Simulation summary

Task: estimate the r²SCAN+rVV10 result for orthorhombic OsF6.
Answer: sizes of spin moments (with spin-orbit coupling, Os) 0.84 μB

Q: What does DFT-r2SCAN give for Y2IrGa3 (P63/mmc)?
A: The field gradient Vzz (Ir) is 12.4 ×10²¹ V/m², the field gradient's asymmetry (Ir) is 0.00, the quadrupole coupling size (Ir) is 245 MHz and the highest NQR line (Ir) is 123 MHz.

Q: What does r²SCAN+rVV10 give for Pd5IrTe12 (C2/m)?
A: The field gradient Vzz (Ir) is 10.9 ×10²¹ V/m², the field gradient's asymmetry (Ir) is 0.03, the quadrupole coupling size (Ir) is 214 MHz and the highest NQR line (Ir) is 107 MHz.

Q: What does DFT-r2SCAN give for Ir-193 Mossbauer data on HfRhIrGa (I-4m2)?
A: The isomer shift against Ir metal (Ir) is 0.24 mm/s, the quadrupole splitting (Ir) is 1.52 mm/s, the field gradient Vzz (Ir) is 9.86 ×10²¹ V/m² and the field gradient's asymmetry (Ir) is 0.00.

Task: estimate the DFT-r2SCAN result for Rb3K2UO6 (C2/m).
Answer: electron mass (at 3° from a) 18 m_e

Q: What does DFT-HSE06 give for substitutional fluorine on the selenium site in tetradymite-type Bi2TeSe2 (remark: further charges may be stable)?
A: The transition level above valence band (+1/-1) is 1.16 eV and the transition level below conduction band (+1/-1) is 0.03 eV.

Q: What does r²SCAN + spin-orbit coupling give for NbMnIr6 (P-6m2)?
A: The orbital moments (spins along [120], Nb) is 0.001 μB and the orbital moments (spins along a, Nb) is 0.003 μB.

Task: estimate the HSE06 + spin-orbit coupling result for hole carriers in Ba2YAuO6 (Fm-3m).
Answer: Seebeck coefficient at 600 K (doping 1e+18 per cm³) 823 μV/K, Seebeck coefficient at 600 K (doping 1e+19 per cm³) 624 μV/K, Seebeck coefficient at 600 K (doping 1e+20 per cm³) 427 μV/K and Seebeck coefficient at 600 K (doping 1e+21 per cm³) 234 μV/K

Task: estimate the r²SCAN with HSE06 band edges result for Al on Nb's site in Sr4AlNbO8 (P21/c) (in the growth that favours it most) (remark: further charges may be stable).
Answer: formation energy with Fermi level at valence band top (charge 0) 1.71 eV, formation energy with Fermi level at valence band top (charge -1) 3.33 eV and formation energy with Fermi level at valence band top (charge -2) 4.84 eV

Q: What does DFT-r2SCAN give for Ti2IrPt (Cmmm)?
A: The quadrupole coupling size (Ir) is 229 MHz, the highest NQR line (Ir) is 115 MHz, the field gradient Vzz (Pt) is -9.54 ×10²¹ V/m² and the field gradient's asymmetry (Pt) is 0.88.

Q: What does r²SCAN shifted to the HSE06 gap give for KCuPaS3 (Cmcm)?
A: The onset of direct absorption at 10 per μm is 3.98 eV.

Q: What does DFT-r2SCAN give for CrPSe3 (P21/m)?
A: The Curie temperature is 115 K, the mean field temperature is 205 K, the Curie Weiss temperature is 205 K, the magnon bandwidth is 63 meV, the spin wave stiffness is 84 meV Å² and the exchange stiffness is 0.90 pJ/m.